{"compound": "clean (110) surface of molybdenum", "system": "Ru atom (bonded to 7 C, and to 3 Mo of the surface) of intact adsorbed (2,4-dimethylpentadienyl)(ethylcyclopentadienyl)ruthenium, adsorbate coverage of 0.89 per nm²", "method": "r²SCAN+rVV10", "remark": "partly dissociated, with a bond stretched by over 18%", "shortest bond length Ru-C [Å]": 2.24, "longest bond length Ru-C [Å]": 2.42, "shortest bond length Ru-Mo (to the surface) [Å]": 2.51, "longest bond length Ru-Mo (to the surface) [Å]": 2.90, "height above the adsorbate-free surface's top heavy atom [Å]": 2.1}